Computed values

According to DFT-r2SCAN, RbSbClF5 in Cmcm, No. 63 has a density of 3.53 g/cm³, an energy above competing phases of 10 meV/atom and a cohesive energy of 3.65 eV/atom. At the DFT-r2SCAN level, MgPt in P213 shows a density of 11.36 g/cm³, an energy above competing phases of 162 meV/atom, a cohesive energy of 4.45 eV/atom and a states at Fermi level of 0.38 per eV per atom. At the DFT-r2SCAN level, B2P2O7F2 in C2 shows a density of 2.61 g/cm³, an energy above competing phases of 24 meV/atom and a cohesive energy of 5.68 eV/atom. In the lab, YScS3 (orthorhombic, Pna21) shows a density of 3.63 g/cm³ (single crystal, X-ray density). According to DFT-r2SCAN, YScS3 in Pnma, No. 62 has a density of 3.59 g/cm³, an energy above competing phases of 11 meV/atom and a cohesive energy of 5.70 eV/atom. At the DFT-r2SCAN level, CaY2GeCl4 in P-3m1, No. 164 shows a density of 3.21 g/cm³, an energy above competing phases of 8 meV/atom and a cohesive energy of 4.65 eV/atom. As measured, K2Zn(CN)4 (Fd-3m) has a density of 1.673 g/cm³ (pycnometry). At the DFT-r2SCAN level, cyanospinel dipotassium tetracyanozincate shows a density of 1.68 g/cm³, an energy above competing phases of 121 meV/atom and a cohesive energy of 5.00 eV/atom. According to DFT-PBE, LuCoP in P-6m2, No. 187 has a density of 9.07 g/cm³, a cohesive energy of 5.26 eV/atom and a states at Fermi level of 0.92 per eV per atom. At the DFT-r2SCAN level, PbTi2O5 in Pmmn, No. 59 shows a density of 5.78 g/cm³, an energy above competing phases of 39 meV/atom and a cohesive energy of 6.10 eV/atom.